Na2BaSrAs2 in P-4m2; DFT-HSE06; ΔH_mix relative to NaSrAs (F-43m) and NaBaAs (F-43m) 5.908 meV per atom